First-principles data

compound	space group	case	functional	remark	result
ruthenium aluminide	#221	Hf substituting for Al at the (112) antiphase boundary, displacement vector 1/2[11-1], after lateral displacement from the ideal structure	RPBE on r²SCAN geometries	not checked against measurements	ΔE_seg (site adjacent to the fault plane, nearest position, negative = segregation favored) 0.271 eV; ΔE_seg (most favorable site near the fault, negative = segregation favored) 0.086 eV
silicon	#227	Cu interstitial at the (111) coherent twin boundary, in the q = +1 charge state	r²SCAN (VASP)	not checked against measurements	E_seg at the most favorable fault site, negative for attraction to the fault -0.026 eV
silicon carbide	#186	H_i at the (0001) single Shockley SF (3,1), 4H, Zhdanov sequence towards the Si face, q = +1	HSE06 on r²SCAN geometries (VASP)	not checked against measurements; a relaxation didn't converge; uncertain by about 0.005 eV from the potential step across the fault	energy of segregation from the guest's lower-energy side of the polar fault to its preferred site within or next to the fault (negative when bound) 0.006 eV
titanium disilicide	#70	substitutional N on the Si site at a stacking fault on the (001) plane, R = 1/4[110], b < a < c setting	PBEsol on r²SCAN geometries	not checked against measurements; the reference site may not be converged; a lower structure may be missing	ΔE_seg (site adjacent to the fault plane, nearest position, negative = segregation favored) -0.201 eV
Co/Si-terminated CoSi(100) with one Co atom 0.9 Å below the surface replaced by C	-	C moves off-site on relaxation	RPBE on rescaled rev-vdW-DF2 geometries	the same calculation in rev-vdW-DF2 missed its lab check on pure metals; reference state: run without spin, though it may be magnetic	solute segregation energy (zero at the corresponding site 4.3 Å deep, negative where this site is more stable) -1.53 eV
tantalum	#229	Cd replacing Ta at the coherent twin interface with (112) twin plane, translated along the interface relative to the ideal geometry	PBEsol on r²SCAN geometries	not checked against measurements	ΔE_seg (site adjacent to the fault plane, nearest position, negative = segregation favored) -0.053 eV
indium nitride	#186	substitutional Mg solute on the In site at the (0001) growth fault (I1), in the q = -1 charge state	HSE06 on r²SCAN geometries	not checked against measurements	dopant segregation energy at the site closest to the fault plane, taken from the side of the polar fault with the lower dopant energy, negative values meaning segregation is favored 0.095 eV; minimum segregation energy over sites near the planar fault, for the side of the polar fault on which the defect has the lower energy, negative if bound to the fault -0.004 eV
Ru	P63/mmc	V on Ru's site at the I1 stacking fault on (0001)	PBEsol on r²SCAN geometries	not checked against measurements; the reference site may not be converged	ΔE_seg (site adjacent to the fault plane, nearest position, negative = segregation favored) -0.020 eV; ΔE_seg (most favorable site near the fault, negative = segregation favored) -0.025 eV
gold	#225	Ti replacing Au at the coherent twin interface with (111) twin plane	RPBE on r²SCAN geometries	not checked against measurements	ΔE_seg (site adjacent to the fault plane, nearest position, negative = segregation favored) 0.057 eV; ΔE_seg (most favorable site near the fault, negative = segregation favored) 0.010 eV
cadmium sulfide	#186	Na_i at the I2 fault lying in the (0001) plane, in the q = +1 charge state	r²SCAN	not checked against measurements	minimum segregation energy over sites in the planar fault, for the side of the polar fault on which the defect has the lower energy, negative if bound to the fault 0.340 eV; minimum segregation energy over sites near the planar fault, for the side of the polar fault on which the defect has the lower energy, negative if bound to the fault 0.005 eV
molybdenum	#229	Re replacing Mo at the coherent twin interface with (112) twin plane	PBEsol on r²SCAN geometries	not checked against measurements	ΔE_seg (site adjacent to the fault plane, nearest position, negative = segregation favored) -0.143 eV; ΔE_seg (most favorable site near the fault, negative = segregation favored) -0.150 eV
gallium antimonide	#216	Sb replacing Ga at the coherent twin interface with (111) twin plane, twinned by rotation, not reflection, net charge 0	HSE06 on r²SCAN geometries	not checked against measurements	ΔE_seg (site adjacent to the fault plane, nearest position, negative = segregation favored) -0.067 eV; ΔE_seg (most favorable site near the fault, negative = segregation favored) -0.144 eV
iridium	#225	Cu substituting for Ir at the unstable stacking fault for 1/6[11-2] slip on (111)	r²SCAN	not checked against measurements	ΔE_seg (site adjacent to the fault plane, nearest position, negative = segregation favored) -0.188 eV; change in fault energy per 1% of sites, estimated for a dilute random solid solution -7.3 mJ/m²
Sn occupying a single Si vacancy 0.6 Å below the δ-Ni₂Si(100) surface with Ni termination	-	Sn relaxes to an off-site position, axes chosen so that b < a < c	RPBE on rescaled rev-vdW-DF2 geometries	the same calculation in rev-vdW-DF2 missed its lab check on pure metals	solute segregation energy (zero at the corresponding site 3.5 Å deep, negative where this site is more stable) -1.29 eV
Cu	Fm-3m	Cr on Cu's site at the coherent twin boundary on (111)	PBEsol on r²SCAN geometries	not checked against measurements	ΔE_seg (site adjacent to the fault plane, nearest position, negative = segregation favored) 0.010 eV; ΔE_seg (most favorable site near the fault, negative = segregation favored) -0.002 eV
Ge	P63/mmc	interstitial Cu at the I3 (T2) stacking fault on (0001), charge +1	HSE06 on r²SCAN geometries (VASP)	not checked against measurements; the reference site may not be converged	segregation energy E_seg for the most favourable site at or adjacent to the fault (negative for binding) 0.044 eV